DFT results

Formula  Space group  Functional  Bulk modulus [GPa]
ordered MgSe0.5S0.5  I-42d  r2SCAN meta-GGA  55
La2MgO4  Cmce  r2SCAN meta-GGA  129
YZr3Rh3PtSb4  R3m  r2SCAN meta-GGA  136
Cu2GaRhO4  P-3m1  r2SCAN+U  173